Simulation summary

[DFT-r2SCAN] cubic In3O4 in Fd-3m, No. 227: shear modulus G = 35 GPa, E = 98 GPa
[DFT-r2SCAN] orthorhombic Hf2Pd4Pt9 in Cmmm, No. 65: E_form = -0.63 eV per atom
[DFT-HSE06] CuAlSi2P4 in I-4: computed Eg = 1.63 eV
[DFT-HSE06] orthorhombic BaGa2Se4 in Cccm, No. 66: net magnetization = 0.00 Bohr magnetons per atom